DFT results

At the DFT (r2SCAN) level, CrCuS4Ti (P2/m, No. 10) shows a calculated energy band gap of 0.00 eV.
At the hybrid DFT (HSE06) level, GaMoO6Sn (P42nm, No. 102) shows a calculated energy band gap of 2.32 eV.
At the hybrid DFT (HSE06) level, BaF7FeNi (Cc, No. 9) shows a calculated energy band gap of 3.61 eV.
At the hybrid DFT (HSE06) level, GeSe2 (Ibam, No. 72) shows a calculated energy band gap of 1.79 eV. When GeSe2 (amorphous) is measured, the optical gap is 2.24 eV (298 K, approximate).
According to hybrid DFT (HSE06), Cr2Cu2O7 (Fdd2, No. 43) has a calculated energy band gap of 2.05 eV.
At the hybrid DFT (HSE06) level, YbMgSn (P-62m) shows a calculated energy band gap of 0.11 eV.
At the hybrid DFT (HSE06) level, C16H14MnN8 (P21/c, No. 14) shows a calculated energy band gap of 3.91 eV.
According to DFT (r2SCAN), AlAs2Li3 (Ibam, No. 72) has a calculated energy band gap of 1.54 eV.